Calculated properties

a single Mn adatom on graphene under 3% of biaxial tension was studied in r2SCAN+rVV10, where its d_min(adatom–C) at the lowest-energy adsorption site equals 2.51 Å, its height h at the preferred adsorption site, above the top atom of the clean surface equals 2.02 Å, its Bader charge at the most stable site equals 0.67 e and its abs(ms) of the adatom from Hirshfeld partitioning, lowest-energy adsorption site equals 5.53 Bohr magnetons.